Simulation summary

compound & space group & system & theory & result \\
\hline
rock-salt AlN & - & point defect C$_\text{N}$, C doping level: 12.5% & GGA-PBEsol & lattice constant a 4.073 Å; mean distance from the doped site to its 6 nearest neighbours 2.039 Å; change in volume per atom 2.053 % \\
In2CTe & R3m & - & GGA-PBEsol & lattice constant a 3.947 Å; lattice constant c 21.68 Å; density 6.287 g/cm³; mean distance to the nearest neighbour 2.362 Å; shortest distance between two atoms 2.173 Å \\
Mo$_3$RuSi$_8$ & Cmmm & - & GGA-PBEsol & lattice constant a 6.838 Å; lattice constant b 14.81 Å; lattice constant c 3.537 Å \\
InScSi$_2$O$_7$ & C2 & - & GGA-PBEsol & lattice constant a 6.570 Å; lattice constant b 8.581 Å; lattice constant c 4.717 Å; density 4.197 g/cm³; mean distance to the nearest neighbour 1.720 Å; mean distance from In to its 6 nearest neighbours 2.180 Å \\
Zn$_5$MgO$_6$ & Cm & - & r²SCAN & lattice constant a 11.80 Å; lattice constant b 3.245 Å; lattice constant c 7.642 Å; β of the conventional cell 104.4 ° \\
InSbSTe2 & R3m & As substituting for Te (6-fold site), 1 in 14 & PBE+D3(BJ) & lattice constant a 4.201 Å; lattice constant c 27.15 Å; mean distance from the doped site to its 6 nearest neighbours 2.914 Å; change in volume per atom -1.416 % \\
Ti4GeSi7 & C2 & Hf substituting for Ti (next to 10 Si), 25% Hf & r²SCAN & lattice constant a 4.886 Å; lattice constant b 8.370 Å; lattice constant c 8.651 Å; mean distance from the doped site to its 10 nearest neighbours 2.738 Å; change in volume per atom 3.760 % \\
Mo$_4$W & C2/m & point defect Ta$_\text{Mo}$ (next to 6 Mo and 2 W), Ta doping level: 12.5% & r²SCAN & lattice constant a 13.06 Å; lattice constant b 4.481 Å; lattice constant c 2.744 Å; mean distance from the doped site to its 8 nearest neighbours 2.758 Å; change in volume per atom 1.289 % \\
B2 NiGa & Pm-3m & Cd substituting for Ga, 1 in 16 & GGA-PBE & lattice constant a 2.935 Å; mean distance from the doped site to its 8 nearest neighbours 2.652 Å; change in volume per atom 1.413 % \\
Al$_5$Ni$_2$IrRu$_2$ & P4mm & - & GGA-PBEsol & lattice constant a 2.968 Å; lattice constant c 14.38 Å; density 8.480 g/cm³; mean distance to the nearest neighbour 2.520 Å; shortest distance between two atoms 2.478 Å \\
ilmenite-type NbLiO$_3$ & - & point defect Mg$_\text{Li}$, site fraction 1/8 & GGA-PBEsol & lattice constant a 5.191 Å; lattice constant c 14.12 Å; mean distance from the doped site to its 6 nearest neighbours 2.117 Å; change in volume per atom -0.395 % \\
SrTiO3 & Cm & V substituting for Ti, under +0.75% of biaxial strain in the (11-20) plane, 25% V & GGA-PBE & lattice constant a 5.636 Å; lattice constant b 5.522 Å; lattice constant c 3.981 Å; mean distance from the doped site to its 6 nearest neighbours 1.963 Å; change in volume per atom -0.678 % \\
Sn$_3$Ge$_4$Si$_5$ & P3m1 & point defect Sb$_\text{Ge}$ (site 4 of 4), site fraction 1/12 & LDA & lattice constant a 4.070 Å; lattice constant c 20.10 Å; mean distance from the doped site to its 4 nearest neighbours 2.621 Å; change in volume per atom 1.272 % \\
NiSiAs & F-43m & - & GGA-PBEsol & lattice constant a 5.627 Å \\
Bi2TeI & R-3m & Cl substituting for Te, 12.5% Cl & r²SCAN+D3(BJ) & lattice constant a 4.406 Å; lattice constant c 54.42 Å; mean distance from the doped site to its 3 nearest neighbours 2.920 Å; change in volume per atom -0.482 % \\
BaSrF2ClI & Pm & - & GGA-PBEsol & lattice constant a 7.998 Å; lattice constant b 4.269 Å; lattice constant c 8.561 Å; β of the conventional cell 90.05 ° \\